With HSE06 ΔSCF, we obtain for a Si atom (bonded to 2 O at 1.63 to 1.64 Å and 2 Si at 2.32 to 2.37 Å; 4.4 Å from the defect's centre; 0.5 Å into the Si from the Si/SiO2 interface at the channel's upper face) at interstitial H (charge +1; 1.0 Å into the amorphous SiO2 from the Si/SiO2 interface at the channel's upper face) in a stack of ZrO2/SiO2/Si(001) (remark: atoms' shifts narrowly missed their lab check; one small model of the interface; the frozen core made Si's shifts 12% too large in test molecules) a ΔE_B(Si 2p) relative to the same atom in the defect-free system of 0.28 eV.

With r2SCAN ΔSCF on HSE06 geometries, we obtain for a Si atom (bonded to 1 H at 1.48 Å, 2 N at 1.64 to 1.71 Å and 1 O at 1.77 Å; 2.3 Å from the defect's centre; 3.7 Å into the amorphous Si2N2O from the interface) at an N vacancy (charge +1; 2.7 Å into the amorphous Si2N2O from the interface) in a stack of Si2N2O on (001) silicon (remark: atoms' shifts narrowly missed their lab check; one small model of the interface; atoms move off their sites; the frozen core made Si's shifts 12% too large in test molecules) a ΔE_B(Si 2p) relative to the same atom in the defect-free system of 0.96 eV.

Calculations on Hf on Y's site next to Si on Y's site in cubic Y2O3 (Ia-3) (charge -2, on the Y site with 6 O at 2.25 to 2.33 Å and the Y site with 6 O at 2.28 Å, atom: Si with 2 O at 1.77 to 1.81 Å, part of the defect) with PBEsol ΔSCF on r2SCAN geometries (remark: such values missed their lab check; the frozen core may make Si's shifts 10 to 20% too large) yield a ΔE_B(Si 2p) relative to Si_Y (q = +1) of -3.70 eV.

With HSE06 ΔSCF, we obtain for a Si atom (bonded to 1 H at 1.47 Å, 1 O at 1.78 Å and 2 C at 1.85 Å; 0.7 Å from the defect's centre; 0.1 Å into the 4H-SiC from the interface) at a Si dangling bond (backed by three C) with added H (charge +1; spin moment 1 μB; 0.5 Å into the amorphous SiO2 from the interface) in a stack of SiO2 on (1-100) 4H-SiC (remark: atoms' shifts narrowly missed their lab check; one small model of the interface; the mean of any spin-split line; the defect has rebonded away from its first site; the frozen core made Si's shifts 12% too large in test molecules) a shift in the silicon 2p core-electron binding energy from its mean inside the pristine 4H-SiC of 1.69 eV.

With PBEsol ΔSCF on HSE06 geometries, we obtain for a Si atom (bonded to 1 H at 1.43 Å and 3 O at 1.60 to 1.64 Å; bonded to the added H; 3.0 Å into the amorphous SiO2 from the interface) at interstitial H (charge -1; 2.5 Å into the amorphous SiO2 from the interface) in a stack of amorphous Hf0.5Zr0.5O2 on amorphous SiO2 (remark: atoms' shifts narrowly missed their lab check; one small model of the interface; the frozen core made Si's shifts 12% too large in test molecules; not converged with the cell's size) a Si 2p CLS vs. mean BE inside defect-free a-SiO2 of -1.01 eV and a Si 2p binding energy shift due to initial-state effects, relative to the line averaged over the interior of the amorphous SiO2 before the defect is introduced of -0.84 eV.

With HSE06 ΔSCF, we obtain for a Si atom (bonded to 4 Si at 2.33 to 2.35 Å; 2.6 Å from the defect's centre; 6.4 Å into the Si from the other interface) at interstitial H (charge -1; 8.9 Å into the Si from the interface) in a stack of SiO2 on (001) silicon (remark: atoms' shifts narrowly missed their lab check; one small model of the interface; the frozen core made Si's shifts 12% too large in test molecules) a ΔE_B(Si 2p) relative to the same atom in the defect-free system of -0.59 eV.

Calculations on Zr-site Si adjacent to Zr-site Mg (Si_Zr–Mg_Zr) in monoclinic zirconium dioxide (P2_1/c, no. 14) (charge -2, atom: Si with 4 O at 1.64 to 1.73 Å and 1 Mg at 2.87 Å, part of the defect) with r2SCAN ΔSCF (remark: such values missed their lab check; the frozen core may make Si's shifts 10 to 20% too large) yield a ΔE_B(Si 2p) relative to Si_Zr (q = 0) of -0.66 eV, an initial-state Si 2p binding-energy shift with respect to the Si_Zr defect with charge 0 of -0.70 eV and a final-state contribution to the Si 2p core-level shift relative to Si on the Zr site in charge state 0 of 0.04 eV.

With PBEsol ΔSCF on HSE06 geometries, we obtain for a Si atom (bonded to 3 O at 1.61 to 1.66 Å and 1 Ga at 2.52 Å; 2.1 Å from the defect's centre; 1.1 Å into the amorphous SiO2 from the interface) at an N vacancy (charge -1; 0.6 Å into the GaN from the interface) in a stack of SiO2/GaN(1-100) stack (remark: atoms' shifts narrowly missed their lab check; one small model of the interface; the frozen core made Si's shifts 12% too large in test molecules) a ΔE_B(Si 2p) relative to the same atom in the defect-free system of -1.48 eV, an initial-state Si 2p binding energy shift relative to the same atom in the defect-free structure of -0.83 eV and a final-state contribution to the Si 2p core-level shift relative to the same atom without the defect of -0.65 eV.